Calculated properties

| Crystal | System | Theory | Remark | Result |
|---|---|---|---|---|
| Al2O3 on Al0.25Ga0.75N(0001) | N vacancy (charge +3; 1.5 Å into the Al0.25Ga0.75N from the interface at the Ga face (0001) of Al0.25Ga0.75N; nearest its centre are O at 0.1 Å, Ga at 1.9 Å and Al at 2.0 Å) in a stack | PBEsol on HSE06 geometries | atoms' shifts narrowly missed their lab check; one small model of the interface; the glass has partly ordered; includes a wider rearrangement of the stack; atoms move off their sites | initial-state N 1s binding-energy shift caused by the defect (one atom 3.1 Å from the defect's centre, the 5th highest in value of 5 sorts there) 0.76 eV; initial-state N 1s binding-energy shift caused by the defect (one atom 3.1 Å from the defect's centre, the 4th highest in value of 5 sorts there) 0.82 eV; initial-state N 1s binding-energy shift caused by the defect (mean over 2 atoms 3.1 Å from the defect's centre, the 3rd highest in value of 5 sorts there) 0.91 eV; defect-induced initial-state N 1s binding-energy shift for one atom 3.1 Å from the defect center (2nd highest value among 5 site types at that distance) 0.97 eV; initial-state contribution to the defect-induced N 1s binding-energy shift ΔE_B of an individual atom 3.1 Å from the defect center (algebraically largest of 5 distinct shifts at that distance) 1.26 eV; initial-state ΔBE(N 1s) due to the defect (single atom, lower ΔBE of 2 site types 3.2 Å from defect center) 0.97 eV |
| TiN(001)/HfO₂(010)/TiN(001) heterostructure with HfO₂ in the monoclinic phase | interstitial O (2.1 Å into the monoclinic HfO2(010) from the electrode's outer plane; nearest its centre are O at 0.0 Å, Hf at 2.1 Å and Hf at 2.2 Å) in a stack | PBEsol on r²SCAN geometries | atoms' shifts narrowly missed their lab check; one small model of the interface; the stack has a lower, rebuilt form; includes a wider rearrangement of the stack; atoms move off their sites | defect-induced initial-state N 1s core-level shift for one atom 3.1 Å from the defect center -0.38 eV; initial-state ΔBE(O 1s) due to the defect (single atom, lower ΔBE of 2 site types 3.2 Å from defect center) -0.47 eV; initial-state O 1s core-level shift (CLS) in binding energy due to the defect for a single atom at 3.2 Å from its centre (higher in value of 2 inequivalent sites there) 0.01 eV; defect-induced initial-state O 1s core-level shift for one atom 3.5 Å from the defect center -0.12 eV |